Zr2Sn2S4TeSe3, sheet / PBEsol (remark: doubtful) / mixing energy relative to isostructural ZrSnS2Se2 and ZrSnS2Te2 sheets 0.001 meV per atom